Computed values

At the HSE level, HgSb2 (No. 164) shows a calculated band-gap energy (incl. SOC) of 0.00 eV.